compound	symmetry	case	theory	result
triclinic Sn5Ge2Si5	P1, #1	neutral silicon vacancy (next to 2 Ge, 1 Si and 1 Sn), 24-atom cell	HSE06	computed HOMO-LUMO gap 0.000 eV
cubic CaY2O4	Fd-3m, #227	yttrium-site vanadium, 1 in 16	HSE06	computed HOMO-LUMO gap 3.361 eV; net spin magnetic moment per cell 2 Bohr magnetons; largest local spin magnetic moment μ_spin 1.704 Bohr magnetons